Calculated properties

When Au substituted at the Nb position in non-crystalline Ni60Nb40 (mean value over the sites sampled) is calculated with RPBE on r²SCAN geometries (remark: not checked against measurements; a learned potential made the glass; only 2 sites gave a value; sites were chosen for an easy hop of the host's atom), the E_bind to an adjacent Nb vacancy (> 0 for attraction) is -0.05 eV and the vacancy exchange barrier with a neighboring Nb vacancy is 0.86 eV.
When an O atom (bonded to 1 In and 3 Zn; 3.91 Å from the defect) at an O vacancy holding one H (charge -1; as H on metal; the missing O was bonded to 1 Ga and 2 Zn; nearest metals Zn at 1.2 Å, Zn at 1.8 Å, Ga at 1.9 Å, Zn at 3.3 Å and Ga at 3.8 Å) in amorphous InGaZnO4 with a low mass density of 5.53 g cm⁻³ is calculated with LAK on r²SCAN geometries (remark: such values missed their lab check; a learned potential made the glass; it may ionize in a larger cell; metals trap two of the electrons, and in HSE06 such forms are almost never as stable as charge +1), the ¹⁷O quadrupolar coupling constant C_Q is 1.72 MHz.
When a complex of a C substitutional on Si and an O monovacancy in α-quartz SiO2 in P3_221, no. 154 (total spin moment of 1 μB in the +1 charge state and 0 μB in the 0 charge state, with a metastable structure in the 0 charge state) is calculated with DD-r²SCAN (remark: one charge is never the lowest (negative U)), the (0/+) level relative to the valence band maximum is 5.23 eV and the (0/+) level's depth below the conduction band minimum is 5.35 eV.
When an In atom (bonded to 5 O; 2.98 Å from the defect) at an O vacancy (charge +2; the missing O was bonded to 2 In and 1 Zn; nearest metals In at 2.4 Å, Zn at 2.6 Å, In at 2.8 Å, In at 3.0 Å and In at 3.1 Å) in a-InZnO (In:Zn = 2:1) is calculated with DFT-r2SCAN (remark: not checked against measurements; a learned potential made the glass; without the cell's charged background, about 0.2 eV higher per unit of positive charge; with the core hole its sign may differ), the initial-state In 1s binding energy relative to the average for indium in the defect-free film is -0.42 eV and the defect-induced initial-state shift in the In 1s binding energy of the same atom is -0.06 eV.
We ran DFT-PBEsol on an interstitial sulfur atom at a ⟨100⟩-type edge dislocation in Ta in Im-3m, no. 229 (slip vector ⟨100⟩ on (011), line sense along ⟨011⟩, one defect per 9.3 Å of dislocation length) and found that its nearest-neighbor distance of S at the dislocation core is 2.46 Å, its q_Löwdin(S) at the dislocation core is 0.12 e, its core-centre distance of the minimum-energy site is 1.2 Å and its excess Voronoi volume of its most stable site in the clean dislocation core is 12.6 %.
We ran DFT-PBEsol on the band of the in-plane vibration of H bonded to three Ru (mixed with the up-and-down vibration of H bonded to three Ru; the higher in wavenumber of 2 such; one mode per cell) at the reacting site before the step SiH3* → SiH2* + H* (earlier: SiH4 dissociates at its bond to H) on bare Ru(0001) (1.0 nm² cell) (remark: such values missed their lab check in r2SCAN+rVV10; other bonds also changed, which the equation doesn't show) and found that its ν̃_harm is 784 cm^-1.
When the gas-phase dissociation Mo(C2Me2)(CO)5⁺ → Mo(C2Me2)(CO)4⁺ + CO (C2Me2: 2-butyne) is calculated with ωB97M-V//ωB97X-D3(BJ) (remark: not checked against measurements; far from the other functionals), the dissociation energy (T = 0 K) is 0.98 eV.
We ran RPBE//rev-vdW-DF2 on Ir(EtCp)(chd) adsorbed on Ir(111) precovered with 5.6 CO per nm² (1.61 nm² cell, chd: 1,3-cyclohexadiene) (remark: the same calculation in rev-vdW-DF2 missed its lab check on clean surfaces) and found that its energy of adsorption (negative = exothermic) is 0.87 eV and its adsorption energy penalty vs. the clean surface (positive = weaker binding) is 0.32 eV.
When a dangling bond on twofold Hf-coordinated O with H added near the interface between amorphous HfO2 and a MoS2 monolayer (1.5 Å into the a-HfO2 from interface 2) is calculated with HSE06+D3(BJ) (remark: one site in one model; a lower structure may be missing; not checked against measurements), the passivation reaction energy (negative = exothermic) with H2 molecules as the reservoir, EF at mid-gap of monolayer MoS2 is -2.27 eV.
When a complex of a B substitutional on Ge and an O interstitial in zinc-blende SiGe (an ordered alloy, charge -1, Cs symmetry, local vibrational mode: the 4th highest of 11) is calculated with DFT-r2SCAN, the isotopic shift Δν in the harmonic approximation (¹⁰B relative to ¹¹B at the B atom of the defect) is 23.1 cm^-1 and the Δω_harm (²⁸Si→³⁰Si, one Si at 2.11 Å from defect B) is -2.0 cm^-1.
When the aqueous reaction of the F⁻ ion with B(OH)2-OSi(OH)3 (a cluster representing borosilicate glass) that breaks the B-O bond (associative pathway, 2 additional explicit waters, etchant concentration 1 mol/L) is calculated with B3LYP-D4/C-PCM (remark: this method missed its lab check), the Gibbs free energy increase at 25 °C between the two points that define the ωB97M-V barrier is 70.7 kJ mol⁻¹.
We ran harmonic transition-state theory on r²SCAN+rVV10//rev-vdW-DF2 on the reaction Si3H8* → SiH3SiH2* + SiH3* on Ru/Si-terminated CsCl-type RuSi(110) precovered with 2.1 tmm per nm² (0.97 nm² cell, tmm: trimethylenemethane) (remark: the same calculation in rev-vdW-DF2 missed its lab check on clean surfaces' barriers; the barrier may be far too high, as the path may not begin at the reactant's lowest pose; the layer rearranges into a higher form than its reference, and a lower one may exist) and found that its common logarithm of the reaction probability per surface collision from the gas phase at 300 °C, layer blocking not included is 0.0.